[r2SCAN ΔSCF on r2SCAN+rVV10 geometries] clean α-Al₂O₃(0001), surface Al atom (bonded to 3 O, and to C of the adsorbate; 0.7 Å above the adsorbate-free surface's top heavy atom) beside reacted SiHMe3 (split into C2H7Si (on Al and O) and CH3 (on Al)), adsorbed at a surface density of 0.73 × 10¹⁴ per cm² (remark: its lab check passed, but had no case like this; other products may be lower): Al 2p3/2 binding energy shift relative to the substrate peak = -0.70 eV, initial-state Al 2p3/2 chemical shift referenced to the substrate signal = -0.95 eV, final-state contribution to the Al 2p3/2 core-level shift relative to the substrate peak = 0.25 eV